DFT results

When the [WOCl2(OH)2(H2O)]⁻ anion in water (distorted Oh, 2S+1 = 2) is calculated with B3LYP-D4/C-PCM with no outer waters, the minimum W–Cl bond length is 2.447 Å, the largest tungsten–chlorine bond distance is 2.460 Å, the bond distance between tungsten and the oxo oxygen is 1.721 Å, the bond length R(W–OH) is 1.972 Å and the W–O(H2O) bond length is 2.428 Å. We ran rev-vdW-DF2 on an ordered monolayer of the phosphonic acid C18H39O3P (R-PO(OH)2 → RPO3H* + H*, R = octadecyl, H* on a surface anion) on unmodified AlN (10-10) surface (remark: not checked against measurements; a small difference, which magnifies errors; at one density or more, protons moved, so the layer isn't quite the equation's product) and found that its reaction energy per additional molecule as coverage goes from 2.59 to 3.24 nm⁻² (negative if favourable) is -8.2 eV. When an O atom (bonded to 2 Si of the surface; one of 3 alike) of reacted O3 (split into 3 × O (on Si)) on bare Si0.5Ge0.5(100), with buckled dimers (p(2×2)) (coverage 0.82 per nm²) is calculated with r²SCAN ΔSCF on r²SCAN+rVV10 geometries (remark: not checked against measurements; one random arrangement of the alloy; other products may be lower), the O 1s BE shift (reference: O attached to O in O3 vapor) is -5.66 eV, the oxygen 1s binding energy shift excluding final-state relaxation (measured from O bonded to one neighbouring O in O3 vapour) is -2.60 eV and the final-state term of the O 1s CLS (ref. O bound to O in gas-phase O3) is -3.06 eV. When O trapped at a vacancy of N in NbN [P-6m2] (O next to 6 Nb and 2 N) is calculated with PBEsol on rescaled r²SCAN geometries (remark: not checked against measurements), the Eb of interstitial O to the vacancy (no ZPE, Eb > 0 for attraction) is 6.13 eV and the trapping energy of interstitial oxygen at the vacancy (positive if trapping is favourable, including r2SCAN zero-point energy) is 6.17 eV.